First-principles data

## MgSiP2O8 in Amm2, neutral P vacancy (site 2 of 2), 24-atom cell
DFT (PBEsol) results
remark: doubtful: the moment doesn't fit the electron count, so bands are partly filled on this k-mesh
net μ_spin per cell: 2.384 Bohr magnetons
maximum site-projected spin moment: 0.681 Bohr magnetons

## B6N3SbP2 in P31m
DFT (PBE) results
N(E) within ~0.4 eV of E_F: 0.057 states/eV per atom
highest Γ-point phonon frequency of the simulation cell: 934.2 cm-1

## BiSbS3 in R3m, two-dimensional crystal, 2 layers thick
DFT-LDA results
calculated band gap: 0.51 eV

## NaMnH4(010) slab in Cmmm, 6.8 Å thick
DFT (PBE) results
calculated band gap: 0.00 eV

## TiTa2VO8 in P2/m
DFT (PBE) results
atomic volume: 11.4 A^3/atom

## VW in Cmmm
DFT (PBE) results
length of lattice vector a: 3.101 Å
b-axis lattice constant: 4.453 Å
lattice constant c: 4.298 Å

## ordered Si0.125Ge0.875 in P-43m
HSE06 hybrid DFT results
calculated band gap: 0.87 eV

## Sc2AlN3 in Immm, (001) surface, 9.2 Å film
PET-OMat-S+D3(BJ) (machine-learned potential) results
surface energy γ: 3.05 J m-2

## gamma-titanium aluminide
DFT (PBE) results
N(E) within ~0.2 eV of E_F: 0.906 states/eV per atom
average band velocity magnitude at E_F: 3.695 10⁵ m/s

## Ba4Mg2P3Cl3 in C2/m
HSE06 hybrid DFT results
calculated band gap: 0.68 eV

## HfNbC2 in R-3m
r2SCAN meta-GGA results
N(E) within ~0.4 eV of E_F: 0.292 states/eV per atom

## Fe3Co2Ni7 in Pmm2, nickel-site platinum (site 4 of 7), with 14.3% platinum
WC results
N(E) within ~0.4 eV of E_F: 0.815 states/eV per atom
degree of spin polarisation around E_F: -45.60 %
net μ_spin per cell: 15.73 Bohr magnetons
maximum site-projected spin moment: 2.904 Bohr magnetons

## Sc2YInO6 in R3, neutral indium self-interstitial, 40-atom simulation cell
DFT-LDA results
calculated widest DOS gap near the Fermi level E_F: 1.508 eV
calculated occupied-unoccupied gap: 0.176 eV

## ordered Ge0.25Si0.75O2 in C2, neutral oxygen vacancy (site 1 of 4), 24-atom simulation cell
HSE06@PBE results
calculated widest DOS gap near the Fermi level E_F: 6.204 eV
calculated occupied-unoccupied gap: 6.204 eV

## lead bromide, two-dimensional crystal
r2SCAN meta-GGA results
calculated widest DOS gap near the Fermi level E_F: 3.139 eV
calculated occupied-unoccupied gap: 3.139 eV

## Ta2Nb2C3 in R3m, neutral carbon vacancy (site 3 of 3), 28-atom supercell, referenced to the pure elements
MACE-MPA-0 (machine-learned potential) results
E_f: 0.47 eV